DFT results

We ran TASK on an O vacancy near the a-Al₂O₃/c-In₂O₃(001) (bixbyite) interface (7.3 Å into the bixbyite In2O3 from interface 1, at a site bonded to 4 In) (remark: one site in one model; shallow levels aren't counted) and found that its ground-state defect charge q for ε_F at the valence-band maximum of In₂O₃ (bixbyite) is 2 e and its lowest-energy charge state when the Fermi level lies at the conduction band edge of bixbyite In₂O₃ is 0.00 e.
When the gas-phase dissociative electron attachment e⁻ + TiFCl3 → TiFCl2 + Cl⁻ is calculated with ωB97M-V//ωB97X-D3(BJ) (remark: not checked against measurements; unsure, as CCSD(T) disagrees), the thermochemical onset at 0 K is 0.08 eV.
We ran detailed balance with unit sticking on r2SCAN+rVV10//rev-vdW-DF2 on BH2Br adsorbed on W(110) (remark: the same calculation in rev-vdW-DF2 missed its lab check on binding energies) and found that its log10 of the desorption rate constant in s⁻¹ at 200 °C is -18.9, its log10 of the desorption rate constant in s⁻¹ at 300 °C is -12.6 and its log10 of the desorption rate constant in s⁻¹ at 400 °C is -8.2.
We ran rev-vdW-DF2//r2SCAN+rVV10 on BH₃ on bare alpha-Al₂O₃(0001) (molecular adsorption, coverage 0.73 nm⁻²) (remark: not checked against measurements; counts from the monomer, though the vapour can be largely dimers) and found that its adsorption energy (negative if bound) is -1.85 eV.
We ran r2SCAN+rVV10 on initially bare CoSi2(111), ending in a Si-Co-Si trilayer, after adsorbing 16.4 F per nm² (1.10 nm^2 surface supercell) (remark: a rebuilt layer, which a real surface needn't reach; r2SCAN+rVV10's magnetism here may be an artefact) and found that its ⟨q_Bader⟩ before modification, surface Co sites taking up 2 added F is -1.03 e, its final-state mean Bader charge of surface cobalt bonded to 2 added F is -0.36 e, its initial mean bond distance to back-bonded Si neighbours, intact bonds, for surface Co that takes up 2 added F is 2.292 Å and its mean interatomic distance along intact Co–Si back bonds in the modified surface, for surface Co binding 2 added F is 2.270 Å.
When the reaction Ru(tmm)(CO)3 → Ru(tmm)(CO)2* + CO (Ru(tmm)(CO)3 = tricarbonyl(trimethylenemethane)ruthenium) at a full inhibitor layer of pyridine (bound by pyridine + H* → C5H6N*; 1.4 per nm²), less one molecule per cell, on amorphous TiO₂ surface with an OH density of 4.1 nm⁻² (cell footprint 1.46 nm², gas pressure set to 10 Pa) is calculated with transition-state theory on ωB97M-V//r2SCAN+rVV10 (remark: not checked against measurements; an unconfirmed saddle; one patch of a glass that a learned potential made; with estimated vibrations), the lg(r_net / s⁻¹) per site, competing pathways excluded, T = 150 °C is -12.9, the lg(r_net / s⁻¹) per site, competing pathways excluded, T = 250 °C is -10.6 and the lg(r_net / s⁻¹) per site, competing pathways excluded, T = 350 °C is -9.0.
When a H interstitial defect in 3C-carborundum (at the global minimum of its migration energy profile) is calculated with DFT (PBEsol) (remark: not checked against measurements), the relaxation volume for q = +1, E_F at the VBM is 1.9 Å^3 and the relaxation volume for q = +1, E_F at the CBM is 1.3 Å^3.
When the reaction Ir(hfac)* + H* → Ir* + Hhfac* on Ir(211) (Hhfac: hexafluoroacetylacetone (enol), hfac: hexafluoroacetylacetonate) is calculated with r2SCAN+rVV10//rev-vdW-DF2 (remark: this method puts whole depositions too far uphill), the reaction energy with each species adsorbed separately is 0.51 eV.
We ran DFT (PBEsol) on the band of the antisymmetric C-H stretch of CH3 bonded to C (6 modes per cell) at the reacting site after the step Si-H* + Hf(NEtMe)4 → Si-Hf(NEtMe)3* + HNEtMe on Si(111), with one H on each top Si atom (1.2 nm² cell) (remark: not checked against measurements; the product may have lower forms; rough, from few k-points) and found that its total in-plane IR intensity per cell (both components added) is 110 km/mol.
When a free-standing ZrO₂ slab (parent phase: tetragonal P42/nmc, orientation: (100), cation layers: 8) (ε_∥ = -1.5% (biaxial), both faces clean, (hkl) in the 3.6 × 3.6 × 5.2 Å setting) is calculated with HSE06 on r2SCAN+rVV10 geometries (remark: not checked against measurements; the film left that phase as it relaxed, and what it became depends on the search; the k-mesh can miss a band edge), the VBM depth below the mean vacuum level of the two faces is 6.55 eV, the χ (mean of both faces) is 1.59 eV and the calculated energy band gap (counting any surface states) is 4.96 eV.
We ran HSE06 on r2SCAN geometries on a Zn atom (bonded to 5 O at 1.93 to 2.39 Å) in amorphous InGaZnO4 of low density (5.24 g/cm³) (defect-free, quenched sample 2) (remark: such values missed their lab check; a learned potential made the glass) and found that its nuclear quadrupole coupling constant C_Q of ⁶⁷Zn is -25.6 MHz.
We ran B2GP-PLYP-D3(BJ)//ωB97X-D3(BJ) on the gas-phase ion-pair formation e⁻ + Ta(NMe2)4 → Ta(NMe2)3⁺ + NMe2⁻ + e⁻ (remark: not checked against measurements) and found that its thermochemical onset at 0 K is 8.04 eV.